Computed values

cinnabar HgTe; WC; calculated electronic band gap 0.56 eV; vs lab value: HgTe (F-43m): band gap = 0.0 eV (300 K)